(110)-oriented VSnS4 surface (space group Imma), 9.8 Å thick film
functional: DFT-LDA
remark: doubtful: it includes the strain energy of another functional's geometry
surface formation energy: 0.35 J/m^2

Rb2Ni3S4 (space group Fmmm)
functional: GGA-PBEsol
calculated smallest valence-to-conduction band gap at the same k-point: 0.890 eV

Ca4MgAg3 (space group P4/mmm), Au_Ag (site 2 of 3), site fraction 1/12
functional: r²SCAN
D(E) averaged from about 0.4 eV below to about 0.4 eV above EF: 0.698 states/eV per atom

(100)-oriented YCuBi2 surface (space group P4/nmm), 9.0 Å thick film
functional: r²SCAN
WF: 3.93 eV

(110)-oriented TiMoAl4 surface (space group Imma), 8.2 Å thick film
functional: DFT-LDA
D(E) averaged from about 0.2 eV below to about 0.2 eV above EF: 0.810 states/eV per atom
maximum atom-resolved spin moment: 0.000 μ_B

V3GaN (space group Cmcm), Va_Ga×, calculated in a cell of 30 atoms
functional: r²SCAN+D3(BJ)
D(E) averaged from about 0.4 eV below to about 0.4 eV above EF: 0.733 states/eV per atom

ordered PbS0.375Se0.125Te0.5 (space group R-3m), Vac_Te× (site 1 of 2), 32 atoms per supercell, pure elements as reference
functional: MACE-MPA-0 (machine-learned potential)
formation energy E_f: 1.79 eV

Pt2Pd6AsP (space group Cm)
functional: N12
formation energy per atom: -0.38 eV/atom

Cu2In (space group Cmcm), Vac_Cu×, calculated in a cell of 36 atoms
functional: HSE
D(E) averaged from about 0.4 eV below to about 0.4 eV above EF: 0.226 states/eV per atom

SrCuSb (space group P63/mmc)
functional: GGA-PBEsol
bulk modulus: 54 GPa

(110)-oriented Sc5SiS4 surface (space group I4/m), 17.5 Å thick film
functional: HSE12s
WF: 2.48 eV

(110)-oriented Sc5Ag4Al surface (space group P4/mmm), 9.6 Å thick film
functional: HSE
remark: doubtful: it includes the strain energy of another functional's geometry
surface formation energy: 1.28 J/m^2

CoSeS (space group P3m1)
functional: HSE
calculated band-gap energy: 0.00 eV

(100)-oriented Y2RhSn surface (space group P21/m), 17.4 Å thick film
functional: TASK
WF: 3.41 eV

Tl2HfSe3 (space group P21/m), sheet, 2 monolayers
functional: rVV10
electron affinity: 3.28 eV

Mg2Au2Ag3 (space group C2/m), (001) surface, 12.9 Å film
functional: AM05
remark: doubtful: it includes the strain energy of another functional's geometry
surface formation energy: 1.35 J/m^2